Simulation summary

Ti3Ni3SiGe2 [P-62m] by PET-OMat-S (machine-learned potential) → bulk modulus B 158 GPa
monoclinic AlAs3BiGa3 [Pm, monoclinic] by PET-OMat-S (machine-learned potential) → bulk modulus B 51 GPa